## SnFe2Ta2Te (100) surface [#115], spin-restricted
r2SCAN+rVV10 results
remark: may be polar
surface energy: 2.48 J/m²

## W2HgSmO8 [#2]
the Bethe-Salpeter equation (on r2SCAN's bands) results
binding energy of the lowest singlet exciton by the Bethe-Salpeter equation: 0.775 eV
height of the first bright exciton above the lowest singlet: 0.000 meV
separation of the lowest singlet from the first that isn't dark: 0.000 meV
total oscillator strength of the first bright exciton: 1.42 per nm³
best-polarised oscillator strength of the first bright exciton: 4.3 per nm³
height of the lowest singlet exciton above the lowest triplet: 632.5 meV

## K5InSe4 [Pbca]
r2SCAN+rVV10 results
volume: 34.5 Å³ per atom

## Sr2CsI5 [#140]
HSE06 results
magnetic moment: 0.00 μB per atom

## WSc2B6 (10-10) surface [#191]
r2SCAN results
surface energy: 2.99 J/m²

## Ga8In4Zn2Li6Se12S5 [#164]
r2SCAN with independent particles and HSE06's gap results
spread of the onset of absorption between polarisations: 1.17 eV
electronic permittivity by independent particles: 6.63
limiting solar efficiency of a film 500 nm thick: 23.1 %
absorption coefficient at 589 nm: 1.41 per μm

## CoZn2Al6 [I4/mmm], (211) surface, no spin
r2SCAN results
surface energy: 1.24 J/m²

## Sn2HfO6 [#58]
r2SCAN results
volume: 12.3 Å³ per atom

## SnInCo3S2 [#166], temperature: 300
r2SCAN results
lattice thermal conductivity in its best direction at 300 K by the Boltzmann equation in r2SCAN: 6.42 W/(m K)
mean lattice thermal conductivity with one isotope of each element at 300 K by the Boltzmann equation in r2SCAN: 5.58 W/(m K)
share of the heat-carrying phonons' scattering that is by four-phonon collisions at 300 K by the Boltzmann equation in r2SCAN: 11.9 %
free path beyond which half of the heat is carried at 300 K by the Boltzmann equation in r2SCAN: 15.4 nm
lattice thermal conductivity along a at 300 K by the Boltzmann equation in r2SCAN: 6.42 W/(m K)
lattice thermal conductivity along b at 300 K by the Boltzmann equation in r2SCAN: 6.42 W/(m K)

## InMoO3 [R3c], temperature: 300
HSE06 results
share of the heat-carrying phonons' scattering that is by four-phonon collisions at 300 K by the Boltzmann equation in HSE06: 3.6 %
free path beyond which half of the heat is carried at 300 K by the Boltzmann equation in HSE06: 117.1 nm

## Ba3NiO4 [R-3]
HSE06, on the structure from r2SCAN+U results
electronic permittivity: 3.92

## SnZn2GeAs4 [#82]
r2SCAN results
lattice thermal conductivity along a at 300 K by the Boltzmann equation in r2SCAN: 15.52 W/(m K)
lattice thermal conductivity along b at 300 K by the Boltzmann equation in r2SCAN: 15.52 W/(m K)
lattice thermal conductivity along c at 300 K by the Boltzmann equation in r2SCAN: 16.24 W/(m K)
free path beyond which half of the heat is carried at 300 K by the Boltzmann equation in r2SCAN: 219.9 nm
mean lattice thermal conductivity with one isotope of each element at 300 K by the Boltzmann equation in r2SCAN: 16.15 W/(m K)
share of the heat-carrying phonons' scattering that is by four-phonon collisions at 300 K by the Boltzmann equation in r2SCAN: 8.3 %

## BeGe4Te5 (01-13) surface [#156]
r2SCAN+rVV10 results
remark: perhaps lowered by a distortion
surface energy: 0.40 J/m²

## Rb3Ge2Br7 (001) surface [#14]
r2SCAN+rVV10 results
surface energy: 0.22 J/m²

## Bi2Sb2Te3 [R-3m]
r2SCAN+D4 results
volume: 33.7 Å³ per atom

## gallosilicate bromide sodalite (Ga3Na4Si3O12Br)
r2SCAN results
shear modulus: 25 GPa
Young's modulus: 65 GPa